Relaxed structures from a DFT study of Cu substituting for Ni at the coincidence interface of Pnma NiSi(010) with Ta-terminated WC-type TaN(0001)

They can include metastable forms and reference structures, such as a clean host or a free molecule. Learned potentials proposed many of the starting structures, and made any amorphous part.

A periodic cell (CuN57Ni71Si72Ta76), relaxed in r2SCAN with the first 58 atoms held:
277
Lattice="5.1101 5.5699 0 -15.3303 11.1397 0 -0.7997 1.3897 23.2833" pbc="T T T"
Ni -5.706 10.782 0.133
Si 3.203 4.311 0.188
Ni 1.537 6.147 0.25
Si -11.714 9.911 0.244
Ni -13.407 11.469 0.21
Si -9.02 13.521 0.212
Ni -1.057 0.913 0.331
Si 0.641 2.353 0.281
Si -1.726 4.547 0.31
Si -9.802 7.371 0.289
Si -7.123 8.72 0.261
Ni -8.191 11.133 0.304
Ni -10.764 12.067 0.304
Ni -5.947 6.6 0.428
Ni -0.877 6.773 0.406
Si -4.217 8.342 0.368
Si -1.801 9.191 0.352
Ni -3.2 11.145 0.428
Ni -3.438 6.082 0.469
Si 0.846 8.458 0.471
N -1.903 2.437 19.924
N 2.139 5.364 19.903
N 0.242 7.666 19.917
N -12.416 11.509 19.925
N -9.488 11.824 19.906
N -6.497 12.125 19.926
N -14.309 13.854 19.919
N -11.359 14.149 19.904
N -8.415 14.457 19.9
N -10.294 16.795 19.917
N -3.801 4.75 19.964
N -0.84 5.051 19.951
N -5.695 7.109 19.98
N -2.747 7.384 19.996
N -10.554 9.184 19.959
N -7.588 9.476 19.951
N -4.634 9.766 19.971
N -1.7 10.045 20.001
N -3.565 12.411 19.983
Ta 1.862 7.042 21.324
Ta -7.904 11.197 21.326
Ta -9.766 13.466 21.331
Ta -0.34 1.745 21.382
Ta 0.819 4.392 21.363
Ta -4.139 6.348 21.449
Ta -1.116 6.737 21.421
Ta -5.986 8.781 21.414
Ta -0.087 9.301 21.376
Ta -4.951 11.445 21.409
Ta -12.706 13.131 21.354
Ta -6.839 13.784 21.362
Ta -11.604 15.769 21.408
Ta -8.736 16.132 21.385
Ta -2.147 4.115 21.474
Ta -7.13 6.185 21.466
Ta -8.928 8.512 21.467
Ta -3.072 9.076 21.471
Ta -10.824 10.837 21.452
Ni -10.798 14.224 1.747
Si -7.129 12.46 1.812
Si -12.502 12.715 1.826
Si -9.953 16.375 1.754
Ni -0.775 3.15 1.948
Ni 1.779 3.719 1.894
Si 0.142 5.346 1.935
Si -9.84 10.752 1.92
Ni -8.214 14.826 1.861
Si 2.621 7.219 1.951
Ni -10.761 8.62 1.972
Ni -3.25 3.9 2.143
Si -4.979 5.386 2.106
Si -7.45 6.958 2.128
Ni -5.748 8.605 2.129
Si -2.353 7.156 2.159
Ni -0.653 8.703 2.225
Ni -8.217 9.205 2.201
Si -4.841 10.79 2.186
Ni -3.185 9.304 2.259
Si 3.49 4.32 3.45
Ni -0.755 0.946 3.457
Si 0.934 2.445 3.549
Ni -13.486 11.403 3.504
Ni -10.898 12.1 3.491
Si -9.209 13.599 3.5
Ni 1.8 5.872 3.616
Si -11.779 9.903 3.571
Ni -8.339 11.413 3.632
Si -1.594 4.415 3.704
Si -9.28 7.983 3.735
Ni -3.313 5.887 3.809
Ni -0.732 6.575 3.761
Si 0.957 8.087 3.783
Si -6.682 9.852 3.809
Ni -5.838 12.062 3.767
Ni -5.864 6.54 3.887
Si -4.206 8.063 3.865
Si -1.592 9.934 3.874
Ni -3.304 11.388 3.867
Ni -10.854 14.211 5.149
Si -9.994 16.39 5.13
Ni -0.604 3.087 5.248
Ni 1.943 3.739 5.215
Si 2.828 7.144 5.238
Si -10.004 10.829 5.226
Si -12.523 12.688 5.154
Ni -8.307 14.881 5.21
Si 0.283 5.271 5.337
Ni -10.888 8.635 5.328
Si -7.464 12.7 5.311
Ni -3.165 3.771 5.418
Ni -8.34 9.289 5.377
Si -4.879 5.263 5.512
Si -7.466 7.111 5.524
Si -2.323 7.152 5.455
Ni -0.625 8.657 5.494
Ni -3.215 9.302 5.535
Si -4.927 10.797 5.49
Ni -5.779 8.625 5.568
Ni -0.671 0.971 6.804
Ni -13.493 11.437 6.825
Si 0.973 2.513 6.928
Ni 1.932 5.872 6.943
Ni -8.477 11.431 6.942
Ni -10.972 12.112 6.883
Si -9.305 13.651 6.876
Si -11.788 15.43 6.882
Si -1.48 4.381 6.983
Ni -0.635 6.562 7.027
Si -9.37 8.008 7.046
Si -11.812 9.91 6.957
Ni -3.228 5.837 7.108
Si 1.053 8.066 7.111
Ni -5.942 12.096 7.093
Ni -5.847 6.511 7.202
Si -4.151 8.032 7.24
Si -6.838 9.893 7.167
Si -1.602 9.875 7.227
Ni -3.323 11.37 7.157
Si -10.014 16.45 8.447
Si 3.036 7.123 8.547
Si -12.535 12.648 8.544
Ni -8.325 14.949 8.525
Ni 2.005 3.711 8.588
Si -10.035 10.896 8.604
Si -7.65 12.742 8.625
Ni -10.827 14.211 8.584
Ni -0.479 3.248 8.651
Ni -3.011 3.762 8.7
Si 0.446 5.383 8.686
Si -2.198 7.032 8.732
Ni -8.463 9.2 8.688
Si -4.81 5.229 8.817
Si -7.528 7.101 8.833
Ni -11.019 8.645 8.773
Ni -5.842 8.63 8.807
Ni -0.499 8.593 8.809
Si -4.96 10.879 8.756
Ni -3.213 9.29 8.902
Ni -13.628 11.49 10.169
Cu 2.23 5.562 10.428
Ni -3.209 5.655 10.426
Ni -5.872 6.543 10.434
Ni -11.097 12.141 10.357
Si 0.868 2.602 10.479
Si -1.13 4.705 10.524
Si -9.765 7.672 10.499
Si -12.044 9.937 10.513
Ni -6.484 11.968 10.51
Si -12.006 14.475 10.511
Si -9.443 14.729 10.486
Ni -1.764 2.445 10.621
Si 4.529 6.011 10.59
Ni 0.098 6.668 10.558
Si -4.236 7.956 10.592
Si -7.316 9.701 10.613
Si -1.462 10 10.621
Ni -3.213 11.505 10.574
Si -8.803 12.176 10.643
Si 1.138 8.763 10.664
Ni -9.714 9.948 10.696
Ni -2.034 7.859 10.78
Ni -5.055 9.976 10.761
Ta -12.737 13.169 12.641
Ta 0.705 4.401 12.663
Ta 1.778 6.995 12.714
Ta -13.791 10.525 12.692
Ta -9.756 13.481 12.719
Ta -6.712 13.801 12.659
Ta -11.658 15.832 12.727
Ta -0.364 1.762 12.787
Ta -2.315 4.077 12.758
Ta -7.029 6.115 12.788
Ta -4.104 6.425 12.776
Ta -1.199 6.633 12.779
Ta -8.82 8.51 12.774
Ta -5.965 8.75 12.771
Ta -3.072 9.158 12.755
Ta -0.129 9.331 12.782
Ta -10.803 10.903 12.767
Ta -7.834 11.161 12.783
Ta -4.904 11.482 12.77
N -1.955 2.408 14.195
N 1.013 2.728 14.172
N -3.861 4.762 14.237
N -0.886 5.031 14.204
N 2.082 5.353 14.166
N -8.638 6.833 14.237
N -5.689 7.108 14.246
N -2.771 7.415 14.216
N 0.184 7.666 14.199
N -10.51 9.187 14.179
N -7.538 9.474 14.237
N -4.643 9.775 14.222
N -1.697 10.05 14.247
N -12.426 11.509 14.164
N -9.441 11.819 14.21
N -6.478 12.128 14.204
N -11.37 14.152 14.155
N -8.363 14.455 14.158
N -10.278 16.789 14.183
Ta -0.334 1.737 15.618
Ta -2.227 4.073 15.636
Ta 0.739 4.372 15.595
Ta -1.152 6.711 15.642
Ta 1.81 7.008 15.612
Ta -8.923 8.496 15.645
Ta -10.812 10.839 15.62
Ta -7.845 11.14 15.636
Ta -4.893 11.429 15.649
Ta -12.704 13.175 15.587
Ta -9.737 13.478 15.602
Ta -6.77 13.779 15.601
Ta -11.631 15.809 15.601
Ta -8.665 16.111 15.597
Ta -7.054 6.143 15.671
Ta -4.103 6.426 15.661
Ta -5.973 8.784 15.659
Ta -3.028 9.069 15.658
Ta -0.075 9.35 15.652
N 2.093 5.349 17.043
N -12.427 11.517 17.044
N -14.309 13.861 17.044
N -11.354 14.153 17.036
N -8.389 14.456 17.04
N -10.275 16.787 17.047
N -1.941 2.423 17.062
N -3.828 4.761 17.095
N -0.868 5.054 17.073
N -5.704 7.114 17.11
N -2.755 7.404 17.103
N 0.204 7.694 17.077
N -10.543 9.18 17.066
N -7.581 9.47 17.087
N -4.625 9.759 17.101
N -1.677 10.043 17.11
N -9.468 11.815 17.056
N -6.502 12.118 17.068
N -3.547 12.405 17.102
Ta -0.327 1.744 18.495
Ta -2.208 4.082 18.532
Ta 0.753 4.377 18.496
Ta -1.138 6.715 18.531
Ta 1.83 7.015 18.49
Ta -8.934 8.497 18.541
Ta -5.977 8.78 18.544
Ta -0.061 9.353 18.533
Ta -10.822 10.834 18.514
Ta -7.86 11.133 18.502
Ta -4.9 11.425 18.535
Ta -12.703 13.176 18.483
Ta -9.748 13.476 18.478
Ta -6.784 13.777 18.502
Ta -11.626 15.814 18.491
Ta -8.667 16.111 18.492
Ta -7.055 6.139 18.562
Ta -4.096 6.423 18.555
Ta -3.02 9.065 18.561

A periodic cell (CuN57Ni71Si72Ta76), relaxed in r2SCAN with the first 58 atoms held:
277
Lattice="5.1101 5.5699 0 -15.3303 11.1397 0 -0.7997 1.3897 23.2833" pbc="T T T"
Ni -5.706 10.782 0.133
Si 3.203 4.311 0.188
Ni 1.537 6.147 0.25
Si -11.714 9.911 0.244
Ni -13.407 11.469 0.21
Si -9.02 13.521 0.212
Ni -1.057 0.913 0.331
Si 0.641 2.353 0.281
Si -1.726 4.547 0.31
Si -9.802 7.371 0.289
Si -7.123 8.72 0.261
Ni -8.191 11.133 0.304
Ni -10.764 12.067 0.304
Ni -5.947 6.6 0.428
Ni -0.877 6.773 0.406
Si -4.217 8.342 0.368
Si -1.801 9.191 0.352
Ni -3.2 11.145 0.428
Ni -3.438 6.082 0.469
Si 0.846 8.458 0.471
N -1.903 2.437 19.924
N 2.139 5.364 19.903
N 0.242 7.666 19.917
N -12.416 11.509 19.925
N -9.488 11.824 19.906
N -6.497 12.125 19.926
N -14.309 13.854 19.919
N -11.359 14.149 19.904
N -8.415 14.457 19.9
N -10.294 16.795 19.917
N -3.801 4.75 19.964
N -0.84 5.051 19.951
N -5.695 7.109 19.98
N -2.747 7.384 19.996
N -10.554 9.184 19.959
N -7.588 9.476 19.951
N -4.634 9.766 19.971
N -1.7 10.045 20.001
N -3.565 12.411 19.983
Ta 1.862 7.042 21.324
Ta -7.904 11.197 21.326
Ta -9.766 13.466 21.331
Ta -0.34 1.745 21.382
Ta 0.819 4.392 21.363
Ta -4.139 6.348 21.449
Ta -1.116 6.737 21.421
Ta -5.986 8.781 21.414
Ta -0.087 9.301 21.376
Ta -4.951 11.445 21.409
Ta -12.706 13.131 21.354
Ta -6.839 13.784 21.362
Ta -11.604 15.769 21.408
Ta -8.736 16.132 21.385
Ta -2.147 4.115 21.474
Ta -7.13 6.185 21.466
Ta -8.928 8.512 21.467
Ta -3.072 9.076 21.471
Ta -10.824 10.837 21.452
Ni -10.8 14.223 1.746
Si -7.136 12.462 1.815
Si -12.504 12.713 1.827
Si -9.954 16.373 1.751
Ni -0.777 3.149 1.946
Ni 1.778 3.718 1.894
Si 0.142 5.345 1.934
Si -9.843 10.752 1.92
Ni -8.216 14.825 1.862
Si 2.619 7.219 1.951
Ni -10.764 8.62 1.972
Ni -3.251 3.902 2.141
Si -4.979 5.387 2.107
Si -7.451 6.959 2.128
Ni -5.749 8.607 2.129
Si -2.354 7.158 2.158
Ni -0.655 8.704 2.226
Ni -8.219 9.206 2.2
Si -4.843 10.792 2.187
Ni -3.186 9.305 2.259
Si 3.487 4.318 3.45
Ni -0.758 0.943 3.452
Si 0.93 2.443 3.547
Ni -13.491 11.4 3.506
Ni -10.902 12.099 3.492
Si -9.213 13.599 3.501
Ni 1.798 5.871 3.617
Si -11.784 9.902 3.572
Ni -8.344 11.412 3.634
Si -1.597 4.413 3.702
Si -9.284 7.985 3.735
Ni -3.314 5.888 3.808
Ni -0.734 6.575 3.758
Si 0.955 8.089 3.783
Si -6.686 9.854 3.808
Ni -5.843 12.064 3.768
Ni -5.866 6.541 3.889
Si -4.207 8.063 3.865
Si -1.593 9.937 3.873
Ni -3.306 11.39 3.865
Ni -10.858 14.21 5.147
Si -10.001 16.394 5.134
Ni -0.61 3.085 5.25
Ni 1.938 3.731 5.213
Si 2.828 7.146 5.23
Si -10.012 10.828 5.228
Si -12.526 12.684 5.156
Ni -8.314 14.88 5.213
Si 0.272 5.26 5.328
Ni -10.894 8.634 5.33
Si -7.473 12.701 5.313
Ni -3.164 3.776 5.42
Ni -8.345 9.292 5.378
Si -4.874 5.268 5.515
Si -7.473 7.117 5.522
Si -2.321 7.149 5.457
Ni -0.624 8.659 5.492
Ni -3.216 9.304 5.532
Si -4.93 10.799 5.489
Ni -5.783 8.629 5.566
Ni -0.691 0.97 6.819
Ni -13.5 11.431 6.825
Si 0.963 2.498 6.919
Ni 1.923 5.858 6.908
Ni -8.486 11.43 6.943
Ni -10.98 12.108 6.885
Si -9.316 13.65 6.879
Si -11.784 15.429 6.877
Si -1.487 4.376 6.999
Ni -0.619 6.556 7.021
Si -9.378 8.012 7.048
Si -11.819 9.904 6.963
Ni -3.224 5.842 7.13
Si 1.07 8.057 7.1
Ni -5.95 12.099 7.09
Ni -5.85 6.524 7.196
Si -4.161 8.048 7.239
Si -6.845 9.894 7.168
Si -1.604 9.884 7.219
Ni -3.326 11.376 7.157
Si -10.017 16.447 8.446
Ni -8.336 14.944 8.53
Ni -0.502 3.206 8.645
Ni 1.997 3.702 8.555
Si 2.982 7.057 8.586
Si -10.046 10.9 8.611
Si -12.544 12.64 8.551
Si -7.662 12.738 8.625
Ni -10.839 14.206 8.594
Ni -3.034 3.75 8.719
Si 0.478 5.372 8.687
Si -2.173 7.12 8.661
Ni -8.472 9.201 8.691
Si -4.825 5.235 8.802
Si -7.531 7.107 8.835
Ni -11.032 8.642 8.785
Ni -5.847 8.64 8.813
Ni -0.471 8.605 8.794
Si -4.969 10.89 8.753
Ni -3.214 9.309 8.902
Ni -13.659 11.484 10.171
Cu -3.098 5.64 10.434
Ni 2.274 5.6 10.397
Ni -5.856 6.551 10.429
Ni -11.117 12.145 10.362
Si 0.851 2.608 10.483
Si -9.767 7.665 10.503
Si -12.062 9.943 10.518
Ni -6.505 11.985 10.512
Si -12.081 14.563 10.492
Si -9.491 14.733 10.49
Ni -1.81 2.43 10.632
Si -0.958 4.561 10.575
Si 4.489 6.01 10.589
Ni 0.077 6.609 10.557
Si -4.251 7.995 10.61
Si -7.328 9.709 10.613
Si -1.436 10.007 10.629
Ni -3.208 11.501 10.571
Si -8.828 12.177 10.645
Ni -2.037 7.858 10.75
Si 1.085 8.68 10.665
Ni -9.729 9.942 10.7
Ni -5.072 10.004 10.763
Ta -12.734 13.171 12.633
Ta 0.728 4.39 12.662
Ta 1.788 6.977 12.703
Ta -13.793 10.522 12.69
Ta -9.751 13.479 12.729
Ta -6.71 13.805 12.663
Ta -11.651 15.828 12.73
Ta -0.361 1.758 12.788
Ta -2.326 4.076 12.753
Ta -7.028 6.119 12.788
Ta -4.111 6.429 12.782
Ta -1.198 6.63 12.768
Ta -8.821 8.513 12.775
Ta -5.966 8.755 12.771
Ta -3.065 9.159 12.752
Ta -0.13 9.33 12.792
Ta -10.801 10.907 12.768
Ta -7.832 11.165 12.782
Ta -4.902 11.487 12.773
N -1.955 2.407 14.189
N 1.018 2.724 14.176
N -3.86 4.759 14.239
N -0.888 5.028 14.198
N 2.091 5.351 14.168
N -8.636 6.835 14.238
N -5.688 7.109 14.245
N -2.77 7.416 14.213
N 0.183 7.661 14.197
N -10.507 9.188 14.181
N -7.536 9.476 14.238
N -4.64 9.777 14.221
N -1.696 10.053 14.248
N -12.425 11.51 14.162
N -9.438 11.819 14.213
N -6.476 12.13 14.204
N -11.366 14.149 14.157
N -8.36 14.456 14.162
N -10.273 16.789 14.183
Ta -0.331 1.737 15.617
Ta -2.226 4.072 15.633
Ta 0.741 4.371 15.595
Ta -1.152 6.709 15.638
Ta 1.812 7.007 15.609
Ta -8.921 8.497 15.646
Ta -10.81 10.839 15.621
Ta -7.843 11.14 15.637
Ta -12.702 13.175 15.586
Ta -9.735 13.478 15.605
Ta -6.768 13.78 15.603
Ta -11.628 15.808 15.602
Ta -8.662 16.111 15.598
Ta -7.053 6.143 15.671
Ta -4.101 6.425 15.66
Ta -5.97 8.785 15.659
Ta -3.027 9.069 15.658
Ta -0.075 9.349 15.653
Ta -4.891 11.429 15.65
N 2.094 5.349 17.043
N -12.426 11.517 17.045
N -14.307 13.86 17.044
N -11.353 14.153 17.037
N -8.387 14.456 17.042
N -10.274 16.787 17.047
N -1.94 2.423 17.06
N -3.827 4.761 17.095
N -0.867 5.054 17.071
N -5.703 7.114 17.11
N -2.754 7.404 17.102
N 0.205 7.693 17.075
N -10.541 9.181 17.067
N -7.58 9.47 17.087
N -4.623 9.759 17.1
N -1.676 10.043 17.11
N -9.466 11.815 17.058
N -6.501 12.118 17.069
N -3.546 12.405 17.102
Ta -0.327 1.744 18.495
Ta -2.207 4.082 18.531
Ta 0.753 4.377 18.496
Ta -1.137 6.715 18.529
Ta 1.83 7.015 18.489
Ta -8.934 8.497 18.541
Ta -5.977 8.779 18.544
Ta -0.061 9.352 18.532
Ta -10.821 10.835 18.515
Ta -7.859 11.133 18.502
Ta -4.9 11.425 18.535
Ta -12.703 13.176 18.483
Ta -9.747 13.476 18.478
Ta -6.783 13.777 18.503
Ta -11.625 15.814 18.491
Ta -8.667 16.111 18.493
Ta -7.055 6.139 18.562
Ta -4.095 6.423 18.555
Ta -3.02 9.064 18.561

A periodic cell (CuN57Ni71Si72Ta76), relaxed in r2SCAN with the first 58 atoms held:
277
Lattice="5.1101 5.5699 0 -15.3303 11.1397 0 -0.7997 1.3897 23.2833" pbc="T T T"
Ni -5.706 10.782 0.133
Si 3.203 4.311 0.188
Ni 1.537 6.147 0.25
Si -11.714 9.911 0.244
Ni -13.407 11.469 0.21
Si -9.02 13.521 0.212
Ni -1.057 0.913 0.331
Si 0.641 2.353 0.281
Si -1.726 4.547 0.31
Si -9.802 7.371 0.289
Si -7.123 8.72 0.261
Ni -8.191 11.133 0.304
Ni -10.764 12.067 0.304
Ni -5.947 6.6 0.428
Ni -0.877 6.773 0.406
Si -4.217 8.342 0.368
Si -1.801 9.191 0.352
Ni -3.2 11.145 0.428
Ni -3.438 6.082 0.469
Si 0.846 8.458 0.471
N -1.903 2.437 19.924
N 2.139 5.364 19.903
N 0.242 7.666 19.917
N -12.416 11.509 19.925
N -9.488 11.824 19.906
N -6.497 12.125 19.926
N -14.309 13.854 19.919
N -11.359 14.149 19.904
N -8.415 14.457 19.9
N -10.294 16.795 19.917
N -3.801 4.75 19.964
N -0.84 5.051 19.951
N -5.695 7.109 19.98
N -2.747 7.384 19.996
N -10.554 9.184 19.959
N -7.588 9.476 19.951
N -4.634 9.766 19.971
N -1.7 10.045 20.001
N -3.565 12.411 19.983
Ta 1.862 7.042 21.324
Ta -7.904 11.197 21.326
Ta -9.766 13.466 21.331
Ta -0.34 1.745 21.382
Ta 0.819 4.392 21.363
Ta -4.139 6.348 21.449
Ta -1.116 6.737 21.421
Ta -5.986 8.781 21.414
Ta -0.087 9.301 21.376
Ta -4.951 11.445 21.409
Ta -12.706 13.131 21.354
Ta -6.839 13.784 21.362
Ta -11.604 15.769 21.408
Ta -8.736 16.132 21.385
Ta -2.147 4.115 21.474
Ta -7.13 6.185 21.466
Ta -8.928 8.512 21.467
Ta -3.072 9.076 21.471
Ta -10.824 10.837 21.452
Ni -10.801 14.222 1.746
Si -7.138 12.463 1.815
Si -12.504 12.712 1.828
Si -9.955 16.373 1.752
Ni -0.778 3.148 1.946
Ni 1.778 3.717 1.895
Si 0.142 5.343 1.932
Si -9.843 10.753 1.921
Ni -8.216 14.825 1.861
Si 2.618 7.217 1.952
Ni -10.764 8.621 1.972
Ni -3.252 3.9 2.143
Si -4.978 5.387 2.106
Si -7.453 6.961 2.127
Ni -5.749 8.608 2.128
Si -2.357 7.159 2.157
Ni -0.655 8.704 2.224
Ni -8.22 9.207 2.2
Si -4.843 10.793 2.187
Ni -3.186 9.307 2.26
Ni -0.76 0.942 3.453
Si 0.929 2.441 3.546
Si 3.486 4.317 3.45
Ni -13.492 11.399 3.506
Ni -10.902 12.1 3.492
Si -9.213 13.599 3.501
Ni 1.795 5.87 3.619
Si -11.784 9.902 3.572
Ni -8.344 11.413 3.634
Si -1.598 4.413 3.702
Si -9.285 7.986 3.735
Ni -3.314 5.889 3.811
Ni -0.736 6.574 3.753
Si 0.952 8.086 3.781
Si -6.685 9.856 3.808
Ni -5.843 12.066 3.767
Ni -5.866 6.543 3.884
Si -4.208 8.064 3.864
Si -1.592 9.939 3.873
Ni -3.306 11.392 3.865
Ni -10.86 14.208 5.148
Si -10.004 16.392 5.135
Ni -0.612 3.082 5.245
Ni 1.934 3.73 5.212
Si 2.823 7.145 5.232
Si -10.012 10.829 5.228
Si -12.529 12.684 5.156
Ni -8.315 14.88 5.213
Si 0.268 5.265 5.332
Ni -10.894 8.636 5.33
Si -7.472 12.7 5.314
Ni -3.172 3.77 5.415
Ni -8.345 9.293 5.377
Si -4.879 5.27 5.513
Si -7.47 7.119 5.521
Si -2.317 7.154 5.456
Ni -0.626 8.659 5.496
Ni -3.216 9.308 5.528
Si -4.931 10.803 5.489
Ni -5.782 8.633 5.567
Ni -0.698 0.965 6.819
Ni -13.503 11.429 6.825
Si 0.961 2.494 6.916
Ni 1.919 5.856 6.91
Ni -8.485 11.431 6.945
Ni -10.98 12.107 6.884
Si -9.317 13.65 6.88
Si -11.788 15.425 6.877
Si -1.489 4.371 6.981
Ni -0.631 6.552 7.043
Si -9.378 8.015 7.048
Si -11.821 9.904 6.963
Ni -3.225 5.842 7.106
Si 1.047 8.058 7.107
Ni -5.948 12.101 7.094
Ni -5.848 6.529 7.198
Si -4.151 8.046 7.235
Si -6.844 9.897 7.167
Si -1.603 9.898 7.213
Ni -3.328 11.378 7.154
Si -10.021 16.448 8.449
Ni -8.339 14.946 8.533
Ni -0.506 3.196 8.634
Ni 1.999 3.685 8.562
Si 2.974 7.056 8.589
Si -10.046 10.901 8.611
Si -12.543 12.629 8.553
Si -7.66 12.74 8.628
Ni -10.843 14.204 8.595
Ni -3.023 3.752 8.687
Si 0.476 5.331 8.674
Si -2.203 7.07 8.71
Ni -8.471 9.204 8.691
Si -4.799 5.258 8.816
Si -7.531 7.109 8.83
Ni -11.033 8.646 8.785
Ni -5.842 8.639 8.803
Ni -0.51 8.639 8.8
Si -4.962 10.887 8.755
Ni -3.204 9.304 8.9
Ni -13.663 11.487 10.179
Ni 2.257 5.585 10.39
Ni -3.152 5.681 10.402
Ni -5.87 6.569 10.429
Ni -11.112 12.145 10.362
Si 0.835 2.61 10.483
Si -1.113 4.653 10.491
Cu 0.136 6.723 10.524
Si -9.77 7.668 10.502
Si -12.062 9.946 10.518
Ni -6.494 11.97 10.511
Si -12.079 14.549 10.499
Si -9.49 14.734 10.492
Ni -1.805 2.443 10.633
Si 4.474 6.006 10.586
Si -4.22 7.965 10.588
Si -7.318 9.702 10.613
Si -1.436 10.016 10.628
Ni -3.208 11.508 10.575
Si -8.819 12.177 10.645
Si -3.954 3.339 10.687
Ni -9.725 9.943 10.7
Ni -2.013 7.871 10.779
Ni -5.053 9.979 10.758
Ta -12.732 13.168 12.635
Ta 0.716 4.398 12.655
Ta 1.788 7.005 12.704
Ta -13.792 10.521 12.692
Ta -9.753 13.478 12.727
Ta -6.709 13.801 12.661
Ta -11.66 15.832 12.729
Ta -0.359 1.758 12.781
Ta -2.295 4.088 12.765
Ta -7.023 6.117 12.788
Ta -4.099 6.424 12.766
Ta -1.193 6.643 12.789
Ta -8.818 8.509 12.773
Ta -5.96 8.75 12.77
Ta -3.067 9.158 12.755
Ta -0.131 9.325 12.799
Ta -10.802 10.904 12.768
Ta -7.832 11.161 12.782
Ta -4.901 11.482 12.769
N -1.95 2.41 14.191
N 1.019 2.729 14.168
N -3.854 4.76 14.237
N -0.879 5.032 14.209
N 2.087 5.355 14.16
N -8.635 6.832 14.236
N -5.685 7.107 14.245
N -2.767 7.414 14.212
N 0.188 7.668 14.208
N -10.507 9.186 14.18
N -7.535 9.473 14.236
N -4.64 9.775 14.221
N -1.695 10.052 14.249
N -12.425 11.508 14.163
N -9.438 11.817 14.212
N -6.476 12.128 14.203
N -11.367 14.15 14.155
N -8.36 14.454 14.161
N -10.274 16.788 14.181
Ta -0.33 1.738 15.616
Ta -2.223 4.073 15.638
Ta 0.744 4.372 15.594
Ta -1.149 6.711 15.645
Ta 1.814 7.008 15.609
Ta -8.921 8.496 15.644
Ta -10.81 10.838 15.62
Ta -7.843 11.139 15.636
Ta -4.89 11.428 15.649
Ta -12.702 13.175 15.585
Ta -9.735 13.477 15.604
Ta -6.768 13.778 15.601
Ta -11.627 15.809 15.6
Ta -8.662 16.11 15.598
Ta -7.052 6.143 15.671
Ta -4.1 6.425 15.659
Ta -5.97 8.783 15.658
Ta -3.026 9.068 15.658
Ta -0.072 9.351 15.656
N 2.095 5.35 17.043
N -12.426 11.517 17.044
N -14.306 13.861 17.043
N -11.353 14.153 17.036
N -8.387 14.455 17.041
N -10.273 16.787 17.046
N -1.938 2.423 17.061
N -3.826 4.762 17.096
N -0.865 5.054 17.074
N -5.702 7.114 17.11
N -2.753 7.404 17.103
N 0.207 7.693 17.078
N -10.541 9.18 17.066
N -7.579 9.47 17.087
N -4.623 9.759 17.1
N -1.675 10.043 17.111
N -9.466 11.814 17.057
N -6.501 12.118 17.069
N -3.546 12.404 17.101
Ta -0.326 1.744 18.494
Ta -2.207 4.082 18.533
Ta 0.754 4.377 18.496
Ta -1.137 6.715 18.532
Ta 1.831 7.015 18.489
Ta -8.933 8.497 18.54
Ta -5.976 8.779 18.543
Ta -0.06 9.353 18.534
Ta -10.821 10.834 18.515
Ta -7.859 11.133 18.502
Ta -4.899 11.425 18.535
Ta -12.702 13.176 18.482
Ta -9.747 13.476 18.478
Ta -6.783 13.777 18.503
Ta -11.625 15.814 18.49
Ta -8.666 16.111 18.492
Ta -7.054 6.139 18.562
Ta -4.094 6.423 18.555
Ta -3.019 9.064 18.561
